clean tungsten (110) versus OH-terminated amorphous SiO2 (4.1 OH/nm²), initial uptake of bis(diethylamino)silane with no inhibitor, precursor pressure of 10 Pa; transition-state theory on r²SCAN+rVV10 (no better than guessing on published processes) (remark: this method missed its lab check on sticking probabilities; first steps on ideal surfaces, not a film's selectivity; one patch of a glass that a learned potential made; the reference surface relaxed to a lower form; the slab has a lower form; this approach missed its lab check on selectivity; uptake on W(110) may be too high); log10(R_W(110)/R_SiO2) for uptake at 150 °C: 0.3; log10(R_W(110)/R_SiO2) for uptake at 250 °C: 1.5; log10(R_W(110)/R_SiO2) for uptake at 350 °C: 2.6